DFT results

According to HSE06-D3(BJ)//r2SCAN+rVV10, the etch reaction GaF3(s) + 2 C2H6(g) → GaF(C2H5)2(g) + 2 HF(g) of bulk GaF3 crystal (R-3c) (remark: only r2SCAN+rVV10 has a lab check's verdict) has an overall reaction energy per atom removed of 4.08 eV.

According to ωB97M-V//r2SCAN+rVV10, the reaction Sn* + 4 F* + 2 PEt3(g) → Sn vacancy + SnF4(PEt3)2(g) at a top Sn atom (originally bonded to 6 F) on SnF4(001) slab (1.65 nm² cell) (remark: not checked against measurements) has an overall reaction energy per atom removed of 1.52 eV.

At the r2SCAN+rVV10 level, the etch reaction MgF2(s) + 2 C2H6(g) → Mg(C2H5)2(g) + 2 HF(g) of bulk MgF2 crystal (P42/mnm) shows an overall reaction energy per atom removed of 9.00 eV.

At the ωB97M-V//r2SCAN+rVV10 level, the etch reaction TiO2(s) + 4 CH3SH(g) → Ti(SCH3)4(g) + 2 H2O(g) of bulk TiO2 crystal (P42/mnm) (remark: only r2SCAN+rVV10 has a lab check's verdict) shows an overall reaction energy per atom removed of 2.75 eV.

According to HSE06-D3(BJ)//r2SCAN+rVV10, the reaction Al* + 3 F* + 3 Htfac(g) → Al(tfac)3(g) + 3 HF(g) (tfac = trifluoroacetylacetonate) at the added Al atom (originally bonded to 5 F) on α-AlF3(01-12) carrying one AlF3 adspecies (1.92 nm² cell) (remark: r2SCAN+rVV10 missed its lab check on which materials etch) has an overall reaction energy per atom removed of 1.89 eV.

At the ωB97M-V//r2SCAN+rVV10 level, the etch reaction ScF3(s) + 2 H2O(g) → ScF(OH)2(g) + 2 HF(g) of bulk ScF3 crystal (Pm-3m) (remark: only r2SCAN+rVV10 has a lab check's verdict) shows an overall reaction energy per atom removed of 4.93 eV.

At the r2SCAN+rVV10 level, the etch reaction LaCl3(s) + DME(g) → LaCl3(DME)(g) (DME = 1,2-dimethoxyethane) of bulk LaCl3 crystal (P63/m) shows an overall reaction energy per atom removed of 1.64 eV.

According to RPBE//r2SCAN+rVV10, the reaction Hf* + 4 F* + 4 Hhfac(g) → Hf vacancy + Hf(hfac)4(g) + 4 HF(g) at a top Hf atom (originally bonded to 6 F; already out on the surface, 6.3 Å from its lattice site) on F-covered monoclinic HfO2(-111), 18.3 F atoms/nm² (in a rebuilt form of the surface, 1.31 nm² cell) (remark: r2SCAN+rVV10 missed its lab check on which materials etch; the surface has many rebuilt forms, and lower ones may exist; the surface is metastable, as it has a lower form) has an overall reaction energy per atom removed of 2.21 eV.

According to RPBE//r2SCAN+rVV10, the reaction Zn* + 2 F* + 2 N2H4(g) → Zn vacancy + ZnF2(N2H4)2(g) at a top Zn atom (originally bonded to 5 F) on ZnF2(110) (1.65 nm² cell) (remark: not checked against measurements) has an overall reaction energy per atom removed of 0.52 eV.

At the ωB97M-V//r2SCAN+rVV10 level, the etch reaction SrF2(s) + HBr(g) → SrFBr(g) + HF(g) of bulk SrF2 crystal (Fm-3m) (remark: only r2SCAN+rVV10 has a lab check's verdict) shows an overall reaction energy per atom removed of 4.14 eV.

According to RPBE//r2SCAN+rVV10, the reaction In* + 3 F* + 3 iPrOH(g) → In vacancy + In(OiPr)3(g) + 3 HF(g) at a top In atom (originally bonded to 6 F) on InF3(01-12) slab (1.17 nm² cell) (remark: r2SCAN+rVV10 missed its lab check on which materials etch) has an overall reaction energy per atom removed of 4.52 eV.

According to ωB97M-V//r2SCAN+rVV10, the reaction Hf* + 4 F* + 4 HI(g) → Hf vacancy + HfI4(g) + 4 HF(g) at a top Hf atom (originally bonded to 6 F) on glassy HfOF2 (1.39 nm² cell) (remark: r2SCAN+rVV10 missed its lab check on which materials etch; one site of one small amorphous model) has an overall reaction energy per atom removed of 4.42 eV.

At the r2SCAN+rVV10 level, the reaction Sn* + 4 F* + Htfac(g) → Sn vacancy + SnF3(tfac)(g) + HF(g) (tfac = trifluoroacetylacetonate) at a top Sn atom (originally bonded to 5 O and 1 F) on fluorinated (110)-oriented rutile SnO2 with a surface fluorine concentration of 9.3 atoms nm⁻² (1.29 nm² cell) (remark: this method missed its lab check on which materials etch; sensitive to the slab's thickness) shows an overall reaction energy per atom removed of 5.62 eV.

According to HSE06-D3(BJ)//r2SCAN+rVV10, the reaction Mn* + 2 Cl* + 2 H2(g) → Mn vacancy + MnH2(g) + 2 HCl(g) at a top Mn atom (originally bonded to 5 Cl) on MnCl2(10-14) (1.58 nm² cell) (remark: r2SCAN+rVV10 missed its lab check on which materials etch) has an overall reaction energy per atom removed of 6.48 eV.

At the r2SCAN+rVV10 level, the reaction Pb* + 2 F* + 2 Sn(acac)2(g) → Pb vacancy + Pb(acac)2(g) + 2 SnF(acac)(g) at a top Pb atom (originally bonded to 7 F) on β-PbF2(111) (1.35 nm² cell) (remark: this method missed its lab check on which materials etch; may include a rearrangement of the surface; the vacancy's form may be peculiar to r2SCAN+rVV10) shows an overall reaction energy per atom removed of 2.04 eV.

According to ωB97M-V//r2SCAN+rVV10, the reaction La* + 3 CH3COOH(g) → La vacancy holding 3 H + La(CH3COO)3(g) at a top La atom (originally bonded to 6 O) on pristine hexagonal La2O3(0001) (1.20 nm² cell) (remark: r2SCAN+rVV10 missed its lab check on which materials etch) has an overall reaction energy per atom removed of -1.44 eV.

According to rev-vdW-DF2//r2SCAN+rVV10, the etch reaction CaO(s) + 2 HCl(g) + TMEDA(g) → CaCl2(TMEDA)(g) + H2O(g) (TMEDA = tetramethylethylenediamine) of bulk CaO crystal (Fm-3m) (remark: only r2SCAN+rVV10 has a lab check's verdict) has an overall reaction energy per atom removed of -1.03 eV.

According to rev-vdW-DF2//r2SCAN+rVV10, the reaction Zr* + 4 F* + 4 CH3OH(g) → Zr vacancy + Zr(OCH3)4(g) + 4 HF(g) at a top Zr atom (originally bonded to 6 F) on glassy ZrF4 (1.39 nm² cell) (remark: r2SCAN+rVV10 missed its lab check on which materials etch; one site of one small amorphous model) has an overall reaction energy per atom removed of 4.20 eV.

At the HSE06-D3(BJ)//r2SCAN+rVV10 level, the etch reaction LaF3(s) + 3 CH3SH(g) → La(SCH3)3(g) + 3 HF(g) of bulk LaF3 crystal (P-3c1) (remark: only r2SCAN+rVV10 has a lab check's verdict) shows an overall reaction energy per atom removed of 6.83 eV.

According to ωB97M-V//r2SCAN+rVV10, the reaction Ni* + 2 HCl(g) + TMEDA(g) → Ni vacancy holding 2 H + NiCl2(TMEDA)(g) (TMEDA = tetramethylethylenediamine) at a top Ni atom (originally bonded to 5 O) on bare NiO(100) (1.38 nm² cell) (remark: not checked against measurements) has an overall reaction energy per atom removed of -1.66 eV.

At the r2SCAN+rVV10 level, the reaction Y* + 3 HCl(g) + en(g) → Y vacancy holding 3 H + YCl3(en)(g) (en = ethylenediamine) at a top Y atom (originally bonded to 5 O) on clean Y2O3(111) surface of the bixbyite phase (1.94 nm² cell) (remark: not checked against measurements) shows an overall reaction energy per atom removed of -2.65 eV.

According to ωB97M-V//r2SCAN+rVV10, the reaction Hf* + 4 F* + 4 NH3(g) → Hf vacancy + Hf(NH2)4(g) + 4 HF(g) at a top Hf atom (originally bonded to 6 F) on HfF4(100) slab (1.52 nm² cell) (remark: r2SCAN+rVV10 missed its lab check on which materials etch) has an overall reaction energy per atom removed of 8.52 eV.